- MgAgAu₂ (I4̄m2): r²SCAN bare Drude plasma energy 8.14 eV, lowest of the three principal unscreened plasma energies 7.71 eV, plasmonic FOM (−Re ε/Im ε) at 633 nm 2.7, percentage of solar radiation absorbed by an opaque slab 20 %, VLT (10 nm film) 50 %, spectral width of the indefinite-permittivity range 0.00 eV
- TiCoIn (Cmcm): r²SCAN bare Drude plasma energy 4.11 eV, lowest of the three principal unscreened plasma energies 2.07 eV, lowest plasmon frequency 13.19 eV, percentage of solar radiation absorbed by an opaque slab 39 %, VLT (10 nm film) 13 %, spectral width of the indefinite-permittivity range 0.00 eV
- La₄Zn₂N (C2/m): r²SCAN bare Drude plasma energy 2.90 eV, lowest of the three principal unscreened plasma energies 2.45 eV, lowest plasmon frequency 11.52 eV, plasmonic FOM (−Re ε/Im ε) at 633 nm 0.59, percentage of solar radiation absorbed by an opaque slab 39 %, VLT (10 nm film) 34 %
- LaNiBi₂ (P4/nmm): r²SCAN+rVV10 bare Drude plasma energy 4.02 eV, lowest of the three principal unscreened plasma energies 2.23 eV, lowest plasmon frequency 13.70 eV, percentage of solar radiation absorbed by an opaque slab 43 %, VLT (10 nm film) 35 %, spectral width of the indefinite-permittivity range 0.00 eV
- Fe₂MoSi (P4/mmm): r²SCAN bare Drude plasma energy 3.66 eV, lowest of the three principal unscreened plasma energies 2.93 eV, lowest plasmon frequency 21.86 eV, percentage of solar radiation absorbed by an opaque slab 41 %, VLT (10 nm film) 16 %, spectral width of the indefinite-permittivity range 0.00 eV
- TaRh₅Al₄ (P4/mmm): r²SCAN bare Drude plasma energy 4.64 eV, lowest of the three principal unscreened plasma energies 4.47 eV, lowest plasmon frequency 20.94 eV, plasmonic FOM (−Re ε/Im ε) at 633 nm 0.14, percentage of solar radiation absorbed by an opaque slab 44 %, VLT (10 nm film) 28 %
- Mg₆CrS₈ (Fm3̄m): r²SCAN bare Drude plasma energy 1.38 eV, lowest plasmon frequency 1.15 eV, width Δ(ħω) of the transparency band above the plasmon 0.00 eV, percentage of solar radiation absorbed by an opaque slab 82 %, VLT (10 nm film) 91 %, average interband ε₂ between 800 and 2500 nm 4.3
- V6Mo5Ge (Immm): r²SCAN bare Drude plasma energy 3.78 eV, lowest of the three principal unscreened plasma energies 3.54 eV, lowest plasmon frequency 12.52 eV, plasmonic FOM (−Re ε/Im ε) at 633 nm 0.06, percentage of solar radiation absorbed by an opaque slab 36 %, VLT (10 nm film) 15 %
- Hf₂Rh₂Al (Immm): r²SCAN bare Drude plasma energy 4.48 eV, lowest of the three principal unscreened plasma energies 2.95 eV, lowest plasmon frequency 15.24 eV, plasmonic FOM (−Re ε/Im ε) at 633 nm 0.17, percentage of solar radiation absorbed by an opaque slab 43 %, VLT (10 nm film) 34 %
- Y₂HfRh₃ (P3̄m1): r²SCAN bare Drude plasma energy 4.83 eV, lowest of the three principal unscreened plasma energies 4.71 eV, lowest plasmon frequency 11.66 eV, plasmonic FOM (−Re ε/Im ε) at 633 nm 0.17, percentage of solar radiation absorbed by an opaque slab 43 %, VLT (10 nm film) 41 %
- AuSb₄ (P2₁/c): r²SCAN+rVV10 bare Drude plasma energy 3.76 eV, lowest of the three principal unscreened plasma energies 3.59 eV, lowest plasmon frequency 15.06 eV, percentage of solar radiation absorbed by an opaque slab 41 %, VLT (10 nm film) 19 %, spectral width of the indefinite-permittivity range 0.00 eV
- Pt₆CdSn (P4/mmm): r²SCAN bare Drude plasma energy 4.49 eV, lowest of the three principal unscreened plasma energies 4.27 eV, lowest plasmon frequency 22.48 eV, plasmonic FOM (−Re ε/Im ε) at 633 nm 0.19, percentage of solar radiation absorbed by an opaque slab 37 %, VLT (10 nm film) 14 %